Within HSE06 ΔSCF on r²SCAN+rVV10 geometries, a Ti atom (in C9H21O3Ti; bonded to 3 O, and to O of the surface) of the adsorbed product of the step O-SiMe3* + Ti(OiPr)4 → O-Ti(OiPr)3* + SiMe3(OiPr) (earlier: SiMe3(NMe2) binds at O-H and loses NMe2 as HNMe2) on SiO₂(101) (α-cristobalite, single SiOH: 4.9 nm⁻²) (coverage 0.61 per nm²) (remark: its lab check passed, but had no case like this; its calibration, in a metal, may not carry over; the product may have lower forms; less sure for a transition metal in a compound) is found to have an E_B(Ti 2p3/2) (adsorbate-free surface E_vac = 0, calibrated to one experimental line) of 463.41 eV.
The Si_Hf–C_O pair in ferroelectric orthorhombic hafnium dioxide (charge +1, spin 1/2, on the O site with 4 Hf at a mean 2.18 Å, about C1 symmetry, nucleus: O with 3 Hf at 2.07 to 2.13 Å, 2.67 Å from the atom with the most spin) was studied in hybrid DFT (HSE06) (remark: the electron may be partly the host's own), where its ¹⁷O hyperfine coupling (A_xx + A_yy + A_zz)/3 equals -21.1 MHz, its axial component of the ¹⁷O hyperfine tensor, (A∥ − A_iso)/2 equals -4.93 MHz, its ¹⁷O quadrupole coupling constant equals 1.80 MHz, its asymmetry of the EFG tensor equals 0.57, its Voronoi spin population of the atom equals 0.033 electrons and its s contribution to the site's PAW-sphere spin magnetisation equals 0.002 electrons.
The reaction Si(SiH3)4(g) + H* → Si(SiH3)3* + SiH4(g) (exchange with a surface group; the two bonds swap partners) at a surface Ge atom on Ge(110)-H surface (1.36 nm² cell) was studied in r²SCAN+rVV10 (remark: not checked against measurements), where its E_ads of the unreacted molecule (negative = bound) equals -0.34 eV and its overall reaction energy, from separated reactants to separated products equals -0.42 eV.
Within TASK on r²SCAN geometries, BAs (F-43m) with Ge on 3.12% of the As sites (1.1×10²¹ cm⁻³) (periodic array of neutral dopants, at the undoped r2SCAN lattice, no spin-orbit coupling) (remark: the same calculation in HSE06 missed its lab check) is found to have a calculated Δ(E_C − E_V) of the pristine host with the same density p of jellium-compensated holes of 0.020 eV, a hole optical effective mass (undoped host, same hole concentration, jellium background) of 0.312 m0 and an unscreened plasma energy of the pristine host with as many holes and a uniform compensating background charge of 2.25 eV.
Within r²SCAN+rVV10//rev-vdW-DF2, AlCl3 adsorbed on Al-terminated θ-CuAl2(001) precovered with 2.2 acac per nm² (1.83 nm² cell, acac: acetylacetonate) (remark: the same calculation in rev-vdW-DF2 missed its lab check on clean surfaces; the surface itself rearranges; the layer rearranges into a lower form than its reference) is found to have an E_ads (negative if bound) of -1.76 eV.
gaseous Ti(CH2tBu)Cl3 (name: trichloro(neopentyl)titanium) was studied in binary-encounter-Bethe (BEB) theory on Hartree-Fock orbitals with an ωB97M-V threshold (remark: not checked against measurements), where its total EI cross section (10 eV) equals 0.0103 Å², its total EI cross section (12 eV) equals 0.227 Å², its total EI cross section (15 eV) equals 2.00 Å², its total EI cross section (20 eV) equals 7.72 Å², its total EI cross section (30 eV) equals 15.9 Å² and its total EI cross section (50 eV) equals 22.9 Å².
Within HSE06 ΔSCF on r²SCAN+rVV10 geometries, a surface In atom (bonded to 3 P, and to Cl of the adsorbate; 0.3 Å below the adsorbate-free surface's top heavy atom) beside the adsorbed product of the step TiCl4 → TiCl3* + Cl* on bare (110) face of InP (coverage 0.68 per nm²) (remark: its lab check passed, but had no case like this; the product may have lower forms) is found to have an indium 3d5/2 core-electron binding energy shift (ΔCEBE) from the same level in the substrate of 0.09 eV.
Within hybrid DFT (HSE06), the Sc_Mg–B_Mg pair in magnesium monoxide (MgO) (charge +1, spin 1/2, about Cs symmetry, nucleus: Sc with 6 O at 2.04 to 2.19 Å, part of the defect, 3.45 Å from the atom with the most spin) is found to have a Voronoi spin population of the atom of -0.001 electrons and a d-orbital spin population in the atom's PAW sphere of -0.003 electrons.
Within DFT (r2SCAN), an O atom (bonded to 3 In; 2.95 Å from the defect) at an O vacancy holding one H (charge +1; as H on metal; the missing O was bonded to 1 In, 2 Ga and 1 Zn; nearest metals Ga at 1.9 Å, In at 2.4 Å, Zn at 2.5 Å, Ga at 2.6 Å and Ga at 3.5 Å) in amorphous In-Ga-Zn-O (In:Ga:Zn = 3:2:1) (remark: such values missed their lab check; a learned potential made the glass) is found to have a ¹⁷O quadrupole coupling C_Q (eQV_zz/h) of 5.09 MHz and an asymmetry η_Q of the quadrupole coupling tensor of 0.80.
Within RPBE on r²SCAN geometries, one impact of a neutral 5 eV O atom on structurally rearranged model of a-Si₃N₄ with F and NH species (incident along the normal, on a line that passes 1.77 Å from H 0.7 Å above the top and 1.30 Å from N at the top, slab at 0 K, at the moment of the greatest force on the projectile) (remark: not checked against measurements; one trajectory, not a mean; a learned potential made the glass) is found to have a P.E. w.r.t. the resting slab and a non-interacting projectile of 1.78 eV.
Within PBEsol ΔSCF on r²SCAN geometries, the point defect S_P in gallium monophosphide (GaP) (charge +1, atom: P with 4 Ga at 2.34 to 2.38 Å, 3.9 Å from the defect) (remark: such values missed their lab check, which had only other elements; one k-point can split like atoms by about 0.3 eV) is found to have a change in phosphorus 2p binding energy from its perfect-crystal value of 0.32 eV.
Within r²SCAN ΔSCF on r²SCAN+rVV10 geometries, an N atom (bonded to 2 H and N, and to Zr of the surface; donating an H bond to O) of intact adsorbed N2H4 on bare m-ZrO₂(-111) surface (coverage 0.75 per nm²) (remark: its lab check passed, but had no case like this) is found to have an E_B(N 1s) (adsorbate-free surface E_vac = 0, calibrated to one experimental line) of 406.27 eV.
Ir diffusing by the vacancy mechanism in niobium disilicide (NbSi₂) (P6₂22) (on Nb's site, paired with a vacancy of Nb) was studied in DFT (r2SCAN) (remark: not checked against measurements), where its E_b(solute–vacancy), with E_b > 0 for attraction equals 0.49 eV.
C on N's site next to Y on Al's site in wurtzite AlN (P63mc) (charge 0, spin 1/2, about C3v symmetry, nucleus: N with 4 Al at 1.92 to 1.95 Å and 1 Y at 2.98 Å, 5.2 Å from the atom with the most spin) was studied in hybrid DFT (HSE06), where its principal component of A(¹⁴N) with the smallest absolute value equals 0.44 MHz, its principal component of A(¹⁴N) with the second-largest magnitude equals 0.44 MHz, its largest-magnitude principal value of the ¹⁴N hyperfine tensor equals 1.48 MHz and its core-polarization correction to the ¹⁴N Fermi-contact hyperfine coupling equals -0.30 MHz.
Within hybrid DFT (HSE06), Al on Si's site next to interstitial H in 4H-SiC (P63mc) (on the quasi-cubic site of Si, net spin 1 μB at charge -1 and 0 μB at charge -2) (remark: one charge is never the lowest (negative U); the pair isn't bound at some charges; from an extrapolated curve; such barriers missed their lab check, and real ones can be far lower) is found to have a classical hole trapping barrier from configuration-coordinate potential energy curves, defect charge -2 before capture of 0.64 eV.
Within HISS, the V_Ga–Be_Ga pair in gallium mononitride (GaN) (net spin 2 μB at charge 0 and 3 μB at charge -1) (remark: the same atoms are lower as another defect; may be a broken-symmetry spin state; the spin is unsure; the carrier changes its orbital on the way; such barriers missed their lab check, and real ones can be far lower) is found to have an E_b (Marcus), hole capture, q = -1 of 0.27 eV.